First-principles data

| compound | symmetry | case | functional | result | observed |
|---|---|---|---|---|---|
| zincblende GaAs | No. 216 | temperature: 300, bands: hse06, carriers: electrons, doping: 18 | AMSET (r2SCAN's bands fitted to HSE06's, without spin-orbit coupling) | n-type carrier mobility at 300 K computed with AMSET 6008 cm²/Vs; second-best-axis μ$_{n}$ at 300 K computed with AMSET 6008 cm²/Vs; ratio of POP to total scattering rate for electrons in the pristine crystal at T = 300 K 87 %; intrinsic electron–polar-phonon scattering rate at 300 K 3.7 per ps; electron mobility at n = 10¹⁸ cm⁻³ and 300 K (AMSET) 2938 cm²/Vs; electronic conductivity at 300 K for an n-type carrier density of 10¹⁸/cm³ (AMSET) 471 S/cm | electron mobility = 8800 cm²/(V s) (cubic) |
| CrP | P-6m2 | spin-orbit: if heavy | r2SCAN meta-GGA | r2SCAN square-wire resistivity ρ (w = 8 nm, T = 300 K, any SOC correction included) 32.3 μΩ·cm | - |